DFT results

Calculations on gaseous Rh(CO)3 (name: tricarbonylrhodium) with ωB97X-D3(BJ) yield a Hirshfeld atomic charge of Rh of 0.12 e, an algebraically smallest Hirshfeld charge of an individual carbon monoxide ligand of -0.05 e, a most positive Hirshfeld charge on a single CO ligand of -0.03 e, a spin population (Hirshfeld) of the rhodium atom of 0.64, a min. Hirshfeld spin on one CO ligand of 0.05 and a max Hirshfeld ρ_spin on one CO ligand of 0.15.
Calculations on gaseous RhHCl⁻ (triplet, anion of: chlorohydridorhodium) with ωB97X-D3(BJ) yield a Hirshfeld atomic charge of Rh of -0.12 e, a Hirshfeld atomic charge of H of -0.28 e, a Hirshfeld atomic charge of Cl of -0.60 e, a spin population (Hirshfeld) of the rhodium atom of 1.98, a spin population (Hirshfeld) of the hydrogen atom of 0.01 and a spin population (Hirshfeld) of the chlorine atom of 0.01.
Calculations on gaseous Rh(iPr-amd)⁺ (doublet, cation of: (N,N'-diisopropylacetamidinato)rhodium) with ωB97X-D3(BJ) yield a Hirshfeld atomic charge of Rh of 0.53 e, a Hirshfeld charge on the N,N'-diisopropylacetamidinato ligand of 0.47 e, a spin population (Hirshfeld) of the rhodium atom of 0.70 and a Hirshfeld spin population on the N,N'-diisopropylacetamidinato ligand of 0.30.
With ωB97X-D3(BJ), we obtain for gaseous RhH(chd)⁺ (doublet, rearranged, cation of: (1,3-cyclohexadiene)hydridorhodium) a Hirshfeld atomic charge of Rh of 0.57 e and a spin population (Hirshfeld) of the rhodium atom of 0.98.
Calculations on gaseous Rh(NH2)2 (name: diamidorhodium) with ωB97X-D3(BJ) yield a Hirshfeld atomic charge of Rh of 0.31 e, a stockholder (Hirshfeld) charge on each amido group of -0.16 e, a spin population (Hirshfeld) of the rhodium atom of 0.94 and a spin population per NH2 ligand (Hirshfeld) of 0.03.
With ωB97X-D3(BJ), we obtain for gaseous RhCl4 (name: rhodium tetrachloride) a Hirshfeld atomic charge of Rh of 0.53 e, a lowest Cl Hirshfeld atomic charge of -0.17 e, a maximum Hirshfeld partial charge among the Cl atoms of -0.10 e, a spin population (Hirshfeld) of the rhodium atom of 0.60, a least positive Hirshfeld spin population of any chlorine atom of 0.04 and a maximum Hirshfeld spin population on a single Cl atom of 0.16.
With ωB97X-D3(BJ), we obtain for gaseous RhF2(OH)⁺ (doublet, cation of: difluoro(hydroxo)rhodium) (remark: a ground state's spin is unsure) a Hirshfeld atomic charge of Rh of 1.11 e, a Hirshfeld charge per F atom of -0.12 e, an OH group charge (Hirshfeld) of 0.13 e, a spin population (Hirshfeld) of the rhodium atom of 0.91, a Hirshfeld ρs per F atom of 0.03 and a spin population (Hirshfeld) of the hydroxido ligand of 0.03.
With ωB97X-D3(BJ), we obtain for gaseous RhBr(CO)2⁻ (doublet, anion of: bromodicarbonylrhodium) a Hirshfeld atomic charge of Rh of 0.02 e, a Hirshfeld atomic charge of Br of -0.52 e, a Hirshfeld partial charge on each coordinated CO of -0.25 e, a spin population (Hirshfeld) of the rhodium atom of 0.62, a spin population (Hirshfeld) of the bromine atom of 0.08 and a net spin population on each carbon monoxide ligand by Hirshfeld partitioning of 0.14.
With ωB97X-D3(BJ), we obtain for gaseous Rh(acac)(C2H4)2⁻ (doublet, anion of: (acetylacetonato)bis(ethylene)rhodium) a Hirshfeld atomic charge of Rh of 0.33 e, a q_Hirshfeld(acac) of -0.58 e, a Hirshfeld charge on each ethylene ligand of -0.38 e, a spin population (Hirshfeld) of the rhodium atom of 0.93, a Hirshfeld spin population on the acetylacetonato ligand of 0.08 and a Hirshfeld spin population on each ethylene ligand of -0.01.
Calculations on gaseous RhF5⁺ (quartet, cation of: rhodium pentafluoride) with ωB97X-D3(BJ) yield a Hirshfeld atomic charge of Rh of 1.22 e, a lowest F Hirshfeld atomic charge of -0.06 e, a maximum Hirshfeld partial charge among the F atoms of 0.00 e, a spin population (Hirshfeld) of the rhodium atom of 1.60, a least positive Hirshfeld spin population of any fluorine atom of 0.14 and a maximum Hirshfeld spin population on a single F atom of 0.32.
Calculations on gaseous Rh(SiH3)(CO)3⁻ (doublet, anion of: tricarbonyl(silyl)rhodium) with ωB97X-D3(BJ) yield a Hirshfeld atomic charge of Rh of 0.02 e, a Hirshfeld charge of the silyl group of -0.28 e, a Hirshfeld partial charge on each coordinated CO of -0.25 e, a spin population (Hirshfeld) of the rhodium atom of 0.40, a Hirshfeld spin population (Nα − Nβ) of the SiH₃ moiety of 0.17 and a net spin population on each carbon monoxide ligand by Hirshfeld partitioning of 0.14.
Calculations on gaseous RhH(CO)4 (name: tetracarbonylhydridorhodium) with ωB97X-D3(BJ) yield a Hirshfeld atomic charge of Rh of 0.19 e, a Hirshfeld atomic charge of H of -0.06 e, an algebraically smallest Hirshfeld charge of an individual carbon monoxide ligand of -0.05 e and a most positive Hirshfeld charge on a single CO ligand of 0.00 e.
Calculations on gaseous RhCp(C2Me2)⁻ (doublet, anion of: (2-butyne)(cyclopentadienyl)rhodium) with ωB97X-D3(BJ) yield a Hirshfeld atomic charge of Rh of 0.16 e, a Hirshfeld charge on the Cp ligand of -0.62 e, a Hirshfeld charge on the 2-butyne ligand of -0.54 e, a spin population (Hirshfeld) of the rhodium atom of 0.75, a Hirshfeld spin population of the cyclopentadienyl (Cp) group of 0.14 and a Hirshfeld spin population on the 2-butyne ligand of 0.1.
Calculations on gaseous RhH(CO)3 (name: tricarbonylhydridorhodium) with ωB97X-D3(BJ) yield a Hirshfeld atomic charge of Rh of 0.11 e, a Hirshfeld atomic charge of H of -0.10 e, an algebraically smallest Hirshfeld charge of an individual carbon monoxide ligand of -0.02 e and a most positive Hirshfeld charge on a single CO ligand of 0.01 e.
Calculations on gaseous Rh(NMe2)3 (name: tris(dimethylamido)rhodium) with ωB97X-D3(BJ) yield a Hirshfeld atomic charge of Rh of 0.36 e and a Hirshfeld charge per dimethylamido ligand of -0.12 e.
With ωB97X-D3(BJ), we obtain for gaseous RhF(CO)3⁺ (doublet, cation of: tricarbonylfluororhodium) a Hirshfeld atomic charge of Rh of 0.63 e, a Hirshfeld atomic charge of F of -0.30 e, an algebraically smallest Hirshfeld charge of an individual carbon monoxide ligand of 0.18 e, a most positive Hirshfeld charge on a single CO ligand of 0.24 e, a spin population (Hirshfeld) of the rhodium atom of 0.96 and a spin population (Hirshfeld) of the fluorine atom of 0.01.